Task: estimate the PBEsol result for Co2PtNiAl4 [P4/mmm].
Answer: formation energy -0.71 eV per atom

Task: estimate the LDA result for ZrPtSi [Pnma] (remark: doubtful: it includes the strain energy of another functional's geometry).
Answer: formation energy -1.26 eV per atom

Q: What does PET-OMAD-S (machine-learned potential) give for SrPtAs [P6_3/mmc]?
A: The formation energy is -0.98 eV per atom.

Q: What does SCAN give for Ag2AlInW4O16 [P2] (remark: doubtful: it includes the strain energy of another functional's geometry)?
A: The formation energy is -2.10 eV per atom.

Task: estimate the PET-OMat-S (machine-learned potential) result for hafnium(IV) chloride [P2/c] (remark: doubtful: it includes the strain energy of another functional's geometry).
Answer: formation energy -2.04 eV per atom
Experiment gives HfCl4 (P2/c) a formation enthalpy of -233.9 kcal/mol, or -2.029 eV/atom.

Q: What does PBE give for W2MoSi6 [Immm]?
A: The formation energy is -0.39 eV per atom.

Task: estimate the PBEsol result for W2HfSnS8 [C2/m].
Answer: formation energy -0.77 eV per atom

Task: estimate the PBE+D3(BJ) result for a sheet of Sb2Te3 [R-3m] (1 layer).
Answer: formation energy -0.03 eV per atom

Q: What does PBEsol+D3(BJ) give for ordered GaP0.6As0.4 [R3m] (remark: doubtful: it includes the strain energy of another functional's geometry)?
A: The formation energy is -0.30 eV per atom.

Q: What does PET-OMat-S (machine-learned potential) give for an ultrathin sheet of Ge2Sc2Se5 [P-3m1] (1-layer) (remark: doubtful: it includes the strain energy of another functional's geometry)?
A: The formation energy is -0.98 eV per atom.

Q: What does PBE give for AuCo2NiSn4 [P2/m] (remark: doubtful: it includes the strain energy of another functional's geometry)?
A: The formation energy is -0.10 eV per atom.

Task: estimate the r2SCAN+D3(BJ) result for WMoTeSSe2 [Pm].
Answer: formation energy -0.63 eV per atom

Task: estimate the PBE result for PdCo3Ni3AgIn4 [Pm].
Answer: formation energy 0.11 eV per atom

Q: What does WC give for Ru2CoCuAl8 [P4/mmm]?
A: The formation energy is -0.39 eV per atom.

Task: estimate the r2SCAN result for ordered ZnSe0.75Te0.25 [P3m1].
Answer: formation energy -0.75 eV per atom

Task: estimate the optB88-vdW result for Zr3CN2 [P-3m1] (remark: doubtful: it includes the strain energy of another functional's geometry).
Answer: formation energy -1.69 eV per atom